Calculated properties

r2SCAN and HSE06 run on GaCu₂GdSr₂O₇ (space group Ima2, orthorhombic) (remark: signs depend on the cell's orientation) finished: d15 coefficient = -3.8 pC/N, d24 coefficient = -0.5 pC/N, d31 coefficient = -2.7 pC/N, d32 coefficient = -0.1 pC/N, d33 coefficient = 3.3 pC/N
r2SCAN+U and HSE06 run on MnBi₃O₇ (space group Pm, monoclinic) (remark: signs depend on the cell's orientation) finished: d31 coefficient = 1.8 pC/N, d32 coefficient = -0.5 pC/N, d33 coefficient = 6.0 pC/N, d35 coefficient = -5.1 pC/N
r2SCAN and PBEsol+U run on stannite-type SnFeAg₂S₄ (remark: signs depend on the cell's orientation) finished: d14 coefficient = 8.8 pC/N, d36 coefficient = 6.6 pC/N
DFT-r2SCAN run on Pb2NbO2(SeO3)2Cl (space group P21) (remark: signs depend on the cell's orientation) finished: d14 coefficient = 6.7 pC/N, d16 coefficient = 3.8 pC/N, d21 coefficient = -3.0 pC/N, d22 coefficient = 10.0 pC/N, d23 coefficient = 4.1 pC/N, d25 coefficient = 5.3 pC/N
DFT-r2SCAN run on LiNbO3-type TiMgO₃ (remark: signs depend on the cell's orientation) finished: d15 coefficient = 33.8 pC/N, d22 coefficient = 8.0 pC/N, d31 coefficient = -0.4 pC/N, d33 coefficient = 7.5 pC/N
PBEsol+U run on Ti₂FeMnO₆ (space group P1, triclinic) (remark: signs depend on the cell's orientation) finished: d31 coefficient = 0.2 pC/N, d32 coefficient = -0.3 pC/N, d33 coefficient = 0.2 pC/N, d34 coefficient = -0.1 pC/N, d35 coefficient = -2.2 pC/N, d36 coefficient = -0.6 pC/N
DFT-r2SCAN run on CdAg₂SiTeS₃ (space group Cm, monoclinic) (remark: signs depend on the cell's orientation) finished: d31 coefficient = 4.2 pC/N, d32 coefficient = -4.8 pC/N, d33 coefficient = -0.3 pC/N, d35 coefficient = -0.3 pC/N
r2SCAN+rVV10 and r2SCAN run on HgO (space group P3₂21, trigonal) (remark: signs depend on the cell's orientation) finished: d11 coefficient = -0.3 pC/N, d14 coefficient = -0.9 pC/N
DFT-r2SCAN run on BeSnAsP (space group Cc) (remark: signs depend on the cell's orientation) finished: d11 coefficient = -0.3 pC/N, d12 coefficient = -0.2 pC/N, d13 coefficient = -0.2 pC/N, d15 coefficient = -1.1 pC/N, d24 coefficient = 1.0 pC/N, d26 coefficient = 0.2 pC/N
DFT-r2SCAN run on c-BAs (remark: signs depend on the cell's orientation) finished: d14 coefficient = -1.2 pC/N
DFT-r2SCAN run on Ga₂ZnSeS₃ (space group P1, triclinic) (remark: signs depend on the cell's orientation) finished: d31 coefficient = 0.1 pC/N, d32 coefficient = -0.1 pC/N, d33 coefficient = -0.1 pC/N, d34 coefficient = 0.3 pC/N, d35 coefficient = 0.7 pC/N, d36 coefficient = -3.0 pC/N
DFT-r2SCAN run on Al₂Ag₂Se₃S (space group C2, monoclinic) (remark: signs depend on the cell's orientation) finished: d34 coefficient = 7.0 pC/N, d36 coefficient = 6.8 pC/N